DFT results

Within r²SCAN, KPtSb [P213] is found to have a net magnetization of 0.00 μ_B/atom.